Hf<sub>2</sub>SnN MAX phase(20-23) surface (P6<sub>3</sub>/mmc, #194) by PBEsol => specific surface energy 1.6 J m-2
ScAl<sub>3</sub>C<sub>3</sub>(10-11) surface (P6<sub>3</sub>/mmc, #194) by r2SCAN (remark: may be polar) => specific surface energy 2.3 J m-2
Sc5TeSe5 (C2/m), (101) surface by r2SCAN => specific surface energy 0.5 J m-2
NiSi16N31 (R3), (02-21) surface by r2SCAN (remark: may be polar) => specific surface energy 2.1 J m-2
Zr7Pd3 (P63mc), (10-11) surface by r2SCAN => specific surface energy 1.7 J m-2
Nd<sub>3</sub>Te<sub>2</sub>(001) surface (Pnma, #62) by r2SCAN => specific surface energy 0.7 J m-2
Ba2PdGe3 (Fmmm), (010) surface by PBEsol => specific surface energy 0.9 J m-2
CuGe<sub>2</sub>P<sub>3</sub>(11-1) surface (Cc, #9) by r2SCAN+rVV10 => specific surface energy 1.1 J m-2
AgIn2I3 (Pnma), (100) surface by r2SCAN+rVV10 => specific surface energy 0.2 J m-2
Y<sub>7</sub>InV<sub>8</sub>O<sub>32</sub>(101) surface (I-4, #82) by r2SCAN => specific surface energy 1.1 J m-2
LiCu<sub>7</sub>P<sub>8</sub>N<sub>16</sub>(100) surface (I-4, #82) by r2SCAN => specific surface energy 1.8 J m-2
Bi8Se3 (R-3m), (0001) surface by r2SCAN+rVV10 => specific surface energy 0.3 J m-2
LaNiAs(11-28) surface (P6<sub>3</sub>/mmc, #194), no spin by r2SCAN => specific surface energy 1.1 J m-2
Sn<sub>7</sub>Ge<sub>16</sub>TaO<sub>48</sub>(001) surface (C2, #5) by r2SCAN => specific surface energy 0.8 J m-2
FeCo3Ni3 (R3), (11-20) surface by r2SCAN => specific surface energy 2.6 J m-2
Hf<sub>2</sub>Ag(107) surface (I4/mmm, #139) by r2SCAN => specific surface energy 1.8 J m-2
CaZn<sub>15</sub>Be<sub>16</sub>Te<sub>32</sub>(100) surface (I-4m2, #119) by r2SCAN => specific surface energy 0.3 J m-2
Ga15CrSi16O48 (Cm), (11-1) surface by r2SCAN => specific surface energy 1.2 J m-2
D8m W<sub>5</sub>Si<sub>3</sub>(100) surface by r2SCAN+rVV10 => specific surface energy 2.8 J m-2
Ir<sub>4</sub>Al<sub>13</sub>(110) surface (C2/m, #12) by r2SCAN (remark: perhaps lowered by a distortion) => specific surface energy 1.4 J m-2
Y<sub>2</sub>InSn<sub>3</sub>(010) surface (Cmmm, #65) by r2SCAN => specific surface energy 0.8 J m-2
Mg<sub>4</sub>Zn<sub>12</sub>Te<sub>15</sub>Se(010) surface (Cm, #8) by r2SCAN => specific surface energy 0.3 J m-2
Mn2GaC MAX phase (P63/mmc), (10-11) surface by r2SCAN+rVV10 => specific surface energy 1.9 J m-2
W<sub>2</sub>Mo<sub>3</sub>Si<sub>3</sub>(321) surface (Ibam, #72) by r2SCAN => specific surface energy 2.6 J m-2